First-principles data

CdGa4Sb4Se (Cm) by DFT-r2SCAN → cell parameter a 7.506 Å, lattice parameter b 4.335 Å, lattice constant c 17.91 Å